Calculated properties

Formula  Space group  System  Theory  Remark  Result
the gas-phase dissociative ionization e⁻ + Ru(acac)(cod) → Ru(acac)⁺ + cod + 2 e⁻  -  acac: acetylacetonato, cod: 1,5-cyclooctadiene  ωB97M-V//ωB97X-D3(BJ)  not checked against measurements  thermochemical threshold energy at 0 K 10.22 eV
dissociative ionization of gas-phase WCl2Br by electron impact to give WCl2⁺ + Br + 2e⁻  -  -  ωB97M-V//ωB97X-D3(BJ)  not checked against measurements  thermochemical threshold energy at 0 K 11.78 eV
perovskite-type CaHfO3  -  (110) film, biaxial ε∥ = -2%, SG Pnma, pc axes a ≤ b, monodomain, 0 K, const. strain  LDA  not checked against measurements  mean static permittivity 25.2; static permittivity normal to the film 23.9; static permittivity along a 23.5; static permittivity along b 23.5; static permittivity along c 28.6
gaseous Ni(dmamp)2  -  name: bis(1-dimethylamino-2-methyl-2-propoxo)nickel  ωB97X-D3(BJ)  -  Ni-O distance (center to ligand) 1.840 Å; Ni-N distance (center to ligand) 1.950 Å; N-Ni-N angle 180 degrees; smallest N-Ni-O angle 88 degrees; largest N-Ni-O angle 92 degrees; O-Ni-O angle 177 degrees
interstitial H in amorphous InGaZnO4 of low density (4.75 g/cm³)  -  mean over sites  r2SCAN  a learned potential made the glass; not checked against measurements; the RPA puts such levels lower in energy  transition level below conduction band (+1/-1, counting only the hydride at -1) -0.73 eV
wurtzite-type Al0.75Sc0.25N with lutetium substituted on 8.33% of the cation sites  -  stress-free, Al32Sc12Lu4N48 SQS supercell, one configuration  r2SCAN  not checked against measurements  lattice constant a 3.277 Å; lattice constant c 5.036 Å
(2×1) phase of H-covered Si(001)  -  band of the Si-H stretch of SiH2 bonded to two Si (the higher in wavenumber of 2 such; one mode per cell) at the reacting site before the step H* + H* → H2(g) (with both atoms from the first of two neighbouring top atoms that aren't dimerised (SiH-H and GeH-H); each site atom also has an outer H), 2.4 nm² per periodic cell  PBEsol  not checked against measurements  infrared intensity (per cell, field normal to the surface) 6.3 km/mol
OH-terminated m-HfO2(-111) (terminal OH: 2.3 nm⁻², bridging OH: 2.3 nm⁻²)  -  C atom (bonded to 2 H and 2 C; C-C 1.52 to 1.53 Å) of intact adsorbed BuPO3H2, coverage = 0.76/nm2  HSE06 ΔSCF on r²SCAN+rVV10 geometries  its lab check passed, but had no case like this; at best metastable, as a reacted form is lower  core-level C 1s binding energy (from the vacuum level of the adsorbate-free surface, calibrated to one measured line) 289.66 eV
gaseous Mo(C12H18)(CO)3 (C12H18 has SMILES Cc1c(C)c(C)c(C)c(C)c1C)  -  from the crystal with space group Pbca, 8 formula units per primitive cell, hypothetical packing copied from the Cr analogue  rev-vdW-DF2  -  dipole moment 7.92 D; mean Mo-C bond length 2.239 Å
cubic AlP  -  point defect Fe_i, growth conditions chosen to minimise the dopant's formation energy, Fe chemical potential -0.06 eV referenced to the element  r²SCAN with HSE06 band edges  a lower state may be missing; not checked against measurements  formation energy with Fermi level at valence band top (charge +2) 0.07 eV; formation energy with Fermi level at valence band top (charge +1) 0.69 eV; formation energy with Fermi level at valence band top (charge 0) 2.38 eV; formation energy with Fermi level at valence band top (charge -1) 4.99 eV; formation energy with Fermi level in mid gap 1.83 eV
reaction SnF(g) → Sn(g) + F(g)  -  -  B2GP-PLYP-D3(BJ)//ωB97X-D3(BJ)  not checked against measurements; an atom's spin-orbit lowering may be too small  bond dissociation energy at 0 K 4.90 eV
ferroelectric LiNbO3  R3c  point defect Zr_Nb  HSE06  less sure for a partly filled d or f shell; the host's gap is unsure  transition level above valence band (+3/-1) 1.25 eV; transition level below conduction band (+3/-1) 3.98 eV